Calculated properties

According to WC, the (101) face of tetragonal PdRuTi4 (space group P4/mmm, No. 123) (5.8 Å film) (remark: doubtful: it includes the strain energy of another functional's geometry) has a γ_surf of 2.57 J/m^2. At the HSEsol level, the (010) face of monoclinic Se3Sn (space group P21/m, No. 11) (8.2 Å film) shows a theoretical bandgap energy of 0.00 eV. At the MS1 level, an ultrathin sheet of Hf3Se10Zr2 shows a theoretical maximum gap around the Fermi energy of 0.670 eV and a theoretical HOMO-LUMO gap of 0.670 eV. According to HISS, trigonal AuNiRhZn3Zr3 (space group P3, No. 143) has a density of states within about 0.4 eV of the Fermi energy of 0.510 states/eV per atom. At the DFT-PBEsol level, the (100) surface of Ba4AsBr5 (space group Immm) (4.9 Å film) shows a γ_surf of 0.33 J/m^2. At the DFT-PBEsol level, orthorhombic BaGe4Ni2SrZn2 (space group C222, No. 21) shows a volume per atom of 18.8 Å³/atom. At the r²SCAN+rVV10 level, trigonal Pt3S3Se7Sn2 (space group P3m1, No. 156) shows a density of states within about 0.4 eV of the Fermi energy of 0.150 states/eV per atom. At the HISS level, an ultrathin sheet of monoclinic GaIn7S3Se5 (space group Pm, No. 6) (1 layer) shows a theoretical direct gap E_g,dir of 2.842 eV and a directionally averaged hole effective mass (harmonic mean) of 4.476 m_0.